At the DFT-HSE06 level, interstitial O near the interface of amorphous HfO2 on amorphous Al2O3 (5.8 Å into the amorphous HfO2 from interface 1, bonded to 3 Hf + 1 O at charge +2, bonded to 4 Hf at charge -2) (remark: one site in one model; a metastable level; includes a wider rearrangement of the stack; the defect moves or rebonds away from this site; not converged with the cell's size; its depth differs with its charge; this method missed its lab check; includes rebonding) shows a mass-weighted structural difference between the equilibrium geometries in charge states 0 and -1 of 32.0 amu^½ Å. According to DD-r2SCAN, the vacancy-Ga pair (V$_\text{Si}$–Ga$_\text{Si}$) in 4H-SiC (on the hexagonal site of Si and the hexagonal site of Si, net spin 1 μB at charge 0 and 2 μB at charge -1, in a metastable form at charge -1) (remark: the same atoms are lower as another defect; may be a broken-symmetry spin state; the spin is unsure; the pair isn't bound at some charges) has a generalised configuration coordinate offset ΔQ between the 0 and -1 charge states of 0.86 amu^½ Å and a largest shift in atomic position between the relaxed 0 and -1 charge states of 0.15 angstrom. At the DD-r2SCAN level, the C-N pair (C$_\text{i}$–N$_\text{Si}$) in diamond cubic Si (net spin 1 μB at charge 0 and 0 μB at charge -1) shows a generalised configuration coordinate offset ΔQ between the 0 and -1 charge states of 1.22 amu^½ Å and a largest shift in atomic position between the relaxed 0 and -1 charge states of 0.17 angstrom. According to DFT-HSE06, a Zn monovacancy (V$_\text{Zn}$) in zincblende ZnS (space group F$\bar{4}$3m) (net spin 1 μB at charge +1 and 0 μB at charge 0) has a generalised configuration coordinate offset ΔQ between the +1 and 0 charge states of 3.28 amu^½ Å and a largest shift in atomic position between the relaxed +1 and 0 charge states of 0.26 angstrom. According to DD-r2SCAN, an Ir-on-Al substitution (Ir$_\text{Al}$) in wurtzite AlN (space group P6$_3$mc) (net spin 2 μB at charge -2 and 1 μB at charge -3, in a metastable form at charge -3) has a generalised configuration coordinate offset ΔQ between the -2 and -3 charge states of 3.78 amu^½ Å and a largest shift in atomic position between the relaxed -2 and -3 charge states of 0.24 angstrom. According to DFT-HSE06, extra O atom at an interstitial site near the amorphous HfO$_2$/amorphous InGaZn$_4$O$_7$ interface (0.1 Å into the amorphous HfO2 from interface 2, bonded to 1 O at charge +2, bonded to 2 Hf + 1 In at charge -2) (remark: one site in one model; one charge is only metastable; the defect moves or rebonds away from this site; its depth differs with its charge; this method missed its lab check; includes rebonding) has a mass-weighted structural difference between the equilibrium geometries in charge states 0 and -1 of 21.7 amu^½ Å. According to DFT-HSE06, interstitial O near the interface of SiO$_2$ with the ±c faces of 4H-SiC (0.7 Å into the amorphous SiO2 from interface 1, the Si face, (0001), of 4H-SiC against SiO2, bonded to 1 C + 1 Si at charge +2, bonded to 1 Si at charge -2) (remark: one site in one model; this method missed its lab check; includes rebonding) has a mass-weighted structural difference between the equilibrium geometries in charge states +2 and 0 of 5.8 amu^½ Å. At the DFT-HSE06 level, C on N's site next to a vacancy of N in beta-Si3N4 (space group P63/m) (on the N site with 3 Si neighbours at a mean 1.74 Å and the N site with 3 Si neighbours at a mean 1.74 Å, net spin 1 μB at charge -1 and 0 μB at charge -2, in a metastable form at charge -1) (remark: the pair isn't bound at some charges) shows a generalised configuration coordinate offset ΔQ between the -1 and -2 charge states of 1.69 amu^½ Å and a largest shift in atomic position between the relaxed -1 and -2 charge states of 0.22 angstrom. According to DFT-r2SCAN, a Zn-on-Zr substitution (Zn$_\text{Zr}$) in monoclinic ZrO$_2$ (net spin 2 μB at charge +2 and 1 μB at charge +1) (remark: the same atoms are lower as another defect; one charge is never the lowest (negative U)) has a generalised configuration coordinate offset ΔQ between the +2 and +1 charge states of 2.56 amu^½ Å and a largest shift in atomic position between the relaxed +2 and +1 charge states of 0.20 angstrom. According to DFT-HSE06, the H-C pair (H$_\text{i}$–C$_\text{i}$) in cubic C (space group Fd$\bar{3}$m) (net spin 1 μB at charge 0 and 0 μB at charge -1) has a generalised configuration coordinate offset ΔQ between the 0 and -1 charge states of 0.25 amu^½ Å and a largest shift in atomic position between the relaxed 0 and -1 charge states of 0.02 angstrom. According to HSE06+D3(BJ), an O dangling bond (backed by three Hf) near the interface of amorphous HfO2 on monolayer MoS2 (2.0 Å into the amorphous HfO2 from interface 1) (remark: one site in one model; the glass itself may hold the carrier; the carrier is trapped on other atoms nearby; this method missed its lab check) has a mass-weighted structural difference between the equilibrium geometries in charge states 0 and -1 of 4.3 amu^½ Å. According to DFT-r2SCAN, the vacancy-Mg pair (V$_\text{O}$–Mg$_\text{Al}$) in sapphire (Al$_2$O$_3$) (net spin 0 μB at charge +1 and 1 μB at charge 0) has a generalised configuration coordinate offset ΔQ between the +1 and 0 charge states of 1.80 amu^½ Å and a largest shift in atomic position between the relaxed +1 and 0 charge states of 0.20 angstrom. At the HSE06+D3(BJ) level, interstitial hydrogen near the interface between amorphous Al$_2$O$_3$ and monolayer MoS$_2$ (5.7 Å into the amorphous Al2O3 from interface 2, bonded to 1 O at charge +1, bonded to 2 Al at charge -1) (remark: one site in one model; a metastable level; this method missed its lab check; includes rebonding) shows a mass-weighted structural difference between the equilibrium geometries in charge states 0 and -1 of 5.0 amu^½ Å. According to DFT-HSE06, an Y-on-Ge substitution (Y$_\text{Ge}$) in α-quartz GeO$_2$ (space group P3$_1$21) (net spin 1 μB at charge 0 and 0 μB at charge -1) (remark: the same atoms are lower as another defect) has a generalised configuration coordinate offset ΔQ between the 0 and -1 charge states of 8.63 amu^½ Å and a largest shift in atomic position between the relaxed 0 and -1 charge states of 0.75 angstrom. According to DFT-HSE06, a Br-on-O substitution (Br$_\text{O}$) in beta-Ga$_2$O$_3$ (on the O site with 3 Ga neighbours at a mean 1.91 Å, net spin 1 μB at charge +2 and 0 μB at charge +1) (remark: one charge is never the lowest (negative U)) has a generalised configuration coordinate offset ΔQ between the +2 and +1 charge states of 3.18 amu^½ Å and a largest shift in atomic position between the relaxed +2 and +1 charge states of 0.20 angstrom. According to HISS, a Ni-on-B substitution (Ni$_\text{B}$) in c-BAs (net spin 3 μB at charge 0 and 2 μB at charge -1) has a generalised configuration coordinate offset ΔQ between the 0 and -1 charge states of 1.89 amu^½ Å and a largest shift in atomic position between the relaxed 0 and -1 charge states of 0.13 angstrom. At the DD-r2SCAN level, Ru on Ti's site in rutile TiO2 (space group P42/mnm) (net spin 2 μB at charge +2 and 3 μB at charge +1) (remark: depends on the cell's size) shows a generalised configuration coordinate offset ΔQ between the +2 and +1 charge states of 2.51 amu^½ Å and a largest shift in atomic position between the relaxed +2 and +1 charge states of 0.11 angstrom. According to HISS, a Ti-on-B substitution (Ti$_\text{B}$) in zincblende BN (net spin 0 μB at charge +1 and 1 μB at charge 0) has a generalised configuration coordinate offset ΔQ between the +1 and 0 charge states of 0.53 amu^½ Å and a largest shift in atomic position between the relaxed +1 and 0 charge states of 0.05 angstrom. At the HISS level, the H-Ti pair (H$_\text{i}$–Ti$_\text{Hf}$) in monoclinic HfO$_2$ (space group P2$_1$/c) (net spin 0 μB at charge +1 and 1 μB at charge 0, in a metastable form at charge +1) shows a generalised configuration coordinate offset ΔQ between the +1 and 0 charge states of 1.73 amu^½ Å and a largest shift in atomic position between the relaxed +1 and 0 charge states of 0.14 angstrom. At the DFT-HSE06 level, extra O atom at an interstitial site near the amorphous HfO$_2$/amorphous InGaZnO$_4$ interface (5.5 Å into the amorphous HfO2 from interface 2, bonded to 2 Hf + 1 O at charge +2, bonded to 3 Hf at charge -2) (remark: one site in one model; a metastable level; the defect moves or rebonds away from this site; its depth differs with its charge; this method missed its lab check; includes rebonding) shows a mass-weighted structural difference between the equilibrium geometries in charge states 0 and -1 of 20.3 amu^½ Å. At the DFT-r2SCAN level, an Au-on-Si substitution (Au$_\text{Si}$) in zincblende Si$_{0.5}$Ge$_{0.5}$ (an ordered alloy, net spin 1 μB at charge 0 and 0 μB at charge -1) (remark: the spin is unsure) shows a generalised configuration coordinate offset ΔQ between the 0 and -1 charge states of 1.75 amu^½ Å and a largest shift in atomic position between the relaxed 0 and -1 charge states of 0.07 angstrom. According to DD-r2SCAN, a Ru-on-Sn substitution (Ru$_\text{Sn}$) in rutile SnO$_2$ (space group P4$_2$/mnm) (net spin 3 μB at charge +1 and 2 μB at charge 0) has a generalised configuration coordinate offset ΔQ between the +1 and 0 charge states of 1.44 amu^½ Å and a largest shift in atomic position between the relaxed +1 and 0 charge states of 0.07 angstrom. According to DFT-HSE06, the W-Hf pair (W$_\text{In}$–Hf$_\text{In}$) in monoclinic ZnGaInO$_4$ (space group P2/m) (with its cations ordered, on the In site with 6 O neighbours at a mean 2.19 Å and the In site with 6 O neighbours at a mean 2.19 Å, net spin 1 μB at charge +3 and 2 μB at charge +2, in a metastable form at charge +3) (remark: the pair isn't bound at some charges) has a generalised configuration coordinate offset ΔQ between the +3 and +2 charge states of 2.17 amu^½ Å and a largest shift in atomic position between the relaxed +3 and +2 charge states of 0.11 angstrom. At the HISS level, a N-on-O substitution (N$_\text{O}$) in rhombohedral perovskite AlLaO$_3$ (net spin 0 μB at charge +3 and 1 μB at charge +2, in a metastable form at charge +2) (remark: it has rearranged away from the named sites; one charge is never the lowest (negative U)) shows a generalised configuration coordinate offset ΔQ between the +3 and +2 charge states of 3.37 amu^½ Å and a largest shift in atomic position between the relaxed +3 and +2 charge states of 0.31 angstrom. At the HISS level, C on O's site in HfZrO4 (space group Pc) (on the O site with 1 Hf + 2 Zr neighbours at a mean 2.11 Å, net spin 1 μB at charge +1 and 0 μB at charge 0, in a metastable form at charge +1) (remark: one charge is never the lowest (negative U)) shows a generalised configuration coordinate offset ΔQ between the +1 and 0 charge states of 2.58 amu^½ Å and a largest shift in atomic position between the relaxed +1 and 0 charge states of 0.13 angstrom. According to DFT-HSE06, the H-vacancy pair (H$_\text{i}$–V$_\text{As}$) in cubic GaAs (net spin 1 μB at charge -1 and 0 μB at charge -2) (remark: one charge is never the lowest (negative U); the same atoms are lower as another defect) has a generalised configuration coordinate offset ΔQ between the -1 and -2 charge states of 11.85 amu^½ Å and a largest shift in atomic position between the relaxed -1 and -2 charge states of 1.11 angstrom. At the DFT-HSE06 level, interstitial O near the interface of amorphous La2O3 on amorphous SiO2 (3.3 Å into the amorphous La2O3 from interface 1, bonded to 3 La + 1 O at charge 0, bonded to 4 La at charge -2) (remark: one site in one model; the defect moves or rebonds away from this site; not converged with the cell's size; this method missed its lab check; includes rebonding) shows a mass-weighted structural difference between the equilibrium geometries in charge states 0 and -2 of 24.0 amu^½ Å. At the DFT-HSE06 level, an In vacancy near the interface of Al2O3 on As-terminated In0.5Ga0.5As(001) (8.4 Å into the In0.5Ga0.5As from interface 2, the lower As-terminated (001) face of In0.5Ga0.5As against Al2O3, at a site bonded to 4 As) (remark: one site in one model; the defect moves or rebonds away from this site; not converged with the cell's size; this method missed its lab check; includes rebonding) shows a mass-weighted structural difference between the equilibrium geometries in charge states +1 and -2 of 23.7 amu^½ Å. According to HISS, a Zn-on-Hf substitution (Zn$_\text{Hf}$) in hafnon (HfSiO$_4$) (net spin 1 μB at charge -1 and 0 μB at charge -2) (remark: one charge is never the lowest (negative U)) has a generalised configuration coordinate offset ΔQ between the -1 and -2 charge states of 3.13 amu^½ Å and a largest shift in atomic position between the relaxed -1 and -2 charge states of 0.21 angstrom. According to DD-r2SCAN, the vacancy-Ga pair (V$_\text{O}$–Ga$_\text{Zn}$) in zincite (ZnO) (net spin 1 μB at charge +2 and 0 μB at charge +1) (remark: one charge is never the lowest (negative U); the pair isn't bound at some charges) has a generalised configuration coordinate offset ΔQ between the +2 and +1 charge states of 5.95 amu^½ Å and a largest shift in atomic position between the relaxed +2 and +1 charge states of 0.41 angstrom. According to DFT-r2SCAN, a Bi-on-Y substitution (Bi$_\text{Y}$) in bixbyite Y$_2$O$_3$ (on the Y site with 6 O neighbours at a mean 2.28 Å, net spin 1 μB at charge -3 and 0 μB at charge -4) (remark: one charge is never the lowest (negative U); it has rearranged away from the named sites; the same atoms are lower as another defect) has a generalised configuration coordinate offset ΔQ between the -3 and -4 charge states of 3.43 amu^½ Å and a largest shift in atomic position between the relaxed -3 and -4 charge states of 0.26 angstrom. At the DD-r2SCAN level, an Ag-on-Ga substitution (Ag$_\text{Ga}$) in CuAu-I ordered In$_{0.5}$Ga$_{0.5}$As (net spin 0 μB at charge 0 and 1 μB at charge -1) (remark: the spin is unsure) shows a generalised configuration coordinate offset ΔQ between the 0 and -1 charge states of 1.30 amu^½ Å and a largest shift in atomic position between the relaxed 0 and -1 charge states of 0.04 angstrom.